First-principles data

With r2SCAN+rVV10, we obtain for VO2(B) (C2/m) a magnetic moment of 0.33 μB per atom.

Calculations on Mg$_2$BiSe$_3$F (P-1) with r2SCAN+rVV10 yield a magnetic moment of 0.00 μB per atom.

Calculations on NaFe5O8 (P4332) with r2SCAN+U yield a magnetic moment of 0.36 μB per atom.

With r²SCAN, we obtain for C40 niobium digermanide a magnetic moment of 0.00 μB per atom.

With r²SCAN, we obtain for Ru$_2$FeP$_3$ (Pnma) a magnetic moment of 0.00 μB per atom.

Calculations on NiMgCuO$_3$ (Cm) with r2SCAN+U yield a magnetic moment of 0.17 μB per atom.

Calculations on black dioptase (copper metasilicate) with r2SCAN+U+rVV10 yield a magnetic moment of 0.00 μB per atom.

With r2SCAN+rVV10, we obtain for Ta$_3$AlN$_6$ (R-3) a magnetic moment of 0.00 μB per atom.

With r²SCAN, we obtain for In$_2$Ge (P3m1) a magnetic moment of 0.00 μB per atom.

With r2SCAN+rVV10, we obtain for rocksalt scandium phosphide a magnetic moment of 0.00 μB per atom.

Calculations on InCs$_5$Te$_4$ (P-42m) with r2SCAN+rVV10 yield a magnetic moment of 0.00 μB per atom.

Calculations on Sc$_2$BiSe$_5$ (P-1) with r2SCAN+rVV10 yield a magnetic moment of 0.00 μB per atom.

With r2SCAN+rVV10, we obtain for Tm$_2$GeTe$_4$ (Pc) (remark: 4f moments left out) a magnetic moment of 0.00 μB per atom.

Calculations on MnWO3(SeO4) (P21/c) with r2SCAN+U+rVV10 yield a magnetic moment of 0.00 μB per atom.

With r2SCAN+U, we obtain for Mn$_3$Na$_6$Si$_2$O$_{10}$ (P1) a magnetic moment of 0.24 μB per atom.

Calculations on SrKCsSi$_4$ (P2$_1$3) with r²SCAN yield a magnetic moment of 0.00 μB per atom.

Calculations on Y6O8(O2) (P-3m1) with r²SCAN yield a magnetic moment of 0.00 μB per atom.

Calculations on RhCo$_2$Li (P4/mmm) with r²SCAN yield a magnetic moment of 1.20 μB per atom.

Calculations on Sn$_5$Si (C2/m) with r²SCAN yield a magnetic moment of 0.00 μB per atom.

With r²SCAN, we obtain for Nb$_2$ZrO$_5$ (P-1) a magnetic moment of 0.00 μB per atom.

With r²SCAN, we obtain for GeRu2O6 (Immm) a magnetic moment of 0.00 μB per atom.

Calculations on Cd2SnAs2 (P-3m1) with r2SCAN+rVV10 yield a magnetic moment of 0.00 μB per atom.

Calculations on Sc$_2$NiO$_4$ (P-1) with r2SCAN+U (remark: the magnetic order is undecided) yield a magnetic moment of 0.10 μB per atom.

With r2SCAN+rVV10, we obtain for CrPdSe$_3$ (Pm) a magnetic moment of 0.01 μB per atom.

Calculations on WMnSrO$_6$ (P-31c) with r2SCAN+U (remark: the magnetic order is undecided) yield a magnetic moment of 0.00 μB per atom.

Calculations on Sc$_2$LiO$_3$ (Immm) with r²SCAN yield a magnetic moment of 0.00 μB per atom.

Calculations on Zr2SiO6 (P42/mnm) with r²SCAN yield a magnetic moment of 0.00 μB per atom.

With r²SCAN, we obtain for RhCa$_2$O$_5$ (Pna2$_1$) (remark: the magnetic order is undecided) a magnetic moment of 0.38 μB per atom.

Calculations on Ru$_2$TiO$_7$ (P2$_1$/c) with r2SCAN+rVV10 yield a magnetic moment of 0.00 μB per atom.

Calculations on LiSr2BrO6 (Fm-3m) with r²SCAN yield a magnetic moment of 0.00 μB per atom.

Calculations on NbCu$_2$O$_3$ (P-1) with r²SCAN yield a magnetic moment of 0.00 μB per atom.

With r²SCAN, we obtain for RhFe$_2$Ta (P4/mmm) a magnetic moment of 0.00 μB per atom.